First-principles data

* BiGaTe3 [P21/m]: HSE calculated least direct gap 0.46 eV, calculated band gap with spin-orbit coupling 0.12 eV, calculated least direct gap with spin-orbit coupling 0.16 eV
* Zr2Ru3Sb2 [R3m]: HSE calculated least direct gap 1.34 eV, calculated band gap with spin-orbit coupling 1.15 eV, calculated least direct gap with spin-orbit coupling 1.29 eV
* Ba2MoO5 [P1]: HSE calculated least direct gap 3.73 eV, calculated band gap with spin-orbit coupling 3.58 eV
* monoclinic InIrF6 [C2/m, no. 12]: HSE calculated least direct gap 3.56 eV, calculated band gap with spin-orbit coupling 3.24 eV, calculated least direct gap with spin-orbit coupling 3.26 eV
* tetragonal LiAgHgI4 [I-4, no. 82]: r²SCAN+rVV10 calculated least direct gap 1.97 eV, calculated band gap with spin-orbit coupling 1.72 eV
* monoclinic NaP4N7 [C2/c, no. 15]: HSE calculated least direct gap 5.77 eV, calculated band gap with spin-orbit coupling 5.75 eV
* KLiS5 [P-1]: HSE calculated least direct gap 0.79 eV, calculated band gap with spin-orbit coupling 0.51 eV, calculated least direct gap with spin-orbit coupling 0.79 eV
* Rb6Pd3Br4Cl8 [Amm2]: HSE calculated least direct gap 2.76 eV, calculated band gap with spin-orbit coupling 2.71 eV
* monoclinic C14H10BrN3 [Cc, no. 9]: HSE calculated least direct gap 3.00 eV, calculated band gap with spin-orbit coupling 2.80 eV
* K4ThO4 [C2/m]: HSE calculated least direct gap 2.74 eV, calculated band gap with spin-orbit coupling 2.47 eV, calculated least direct gap with spin-orbit coupling 2.63 eV
* monoclinic CaAg2InF8 [P2/m, no. 10]: HSE calculated least direct gap 0.44 eV
* orthorhombic HgZn2S3 [Fdd2, no. 43]: HSE calculated least direct gap 2.11 eV, calculated band gap with spin-orbit coupling 2.09 eV, calculated least direct gap with spin-orbit coupling 2.09 eV
* orthorhombic Na2InVF8 [Cmmm, no. 65]: r²SCAN+U calculated least direct gap 1.83 eV
* C12H16N2O2S [P-1]: HSE calculated least direct gap 4.82 eV, calculated band gap with spin-orbit coupling 4.75 eV
* La(CO3)(OH) [P212121]: r²SCAN calculated least direct gap 5.53 eV
* trigonal Cs3Cd2SnCl9 [P-3m1, no. 164]: HSE calculated least direct gap 3.38 eV, calculated band gap with spin-orbit coupling 2.27 eV, calculated least direct gap with spin-orbit coupling 3.36 eV
* AuS2Br2 [P-1]: HSE calculated least direct gap 1.31 eV, calculated band gap with spin-orbit coupling 1.26 eV, calculated least direct gap with spin-orbit coupling 1.33 eV
* triclinic C10H24Ga2I6P2 [P-1, no. 2]: HSE calculated least direct gap 4.34 eV, calculated band gap with spin-orbit coupling 4.06 eV, calculated least direct gap with spin-orbit coupling 4.06 eV
* rhombohedral YNb6Cl18 [R-3, no. 148]: HSE calculated least direct gap 1.41 eV
* rhombohedral Nd6PuO12 [R-3, no. 148]: HSE (remark: 4f levels left out) calculated least direct gap 2.71 eV
* triclinic C16H14O5 [P-1, no. 2]: HSE calculated least direct gap 2.61 eV, calculated band gap with spin-orbit coupling 2.48 eV
* triclinic Fe2Ti3W(PO4)6 [P1, no. 1]: HSE calculated least direct gap 1.05 eV
* cubic Rb2NaCrCl6 [Fm-3m, no. 225]: r²SCAN+U+rVV10 calculated least direct gap 2.85 eV
* K2ClF6 [C2/m]: r²SCAN calculated least direct gap 1.19 eV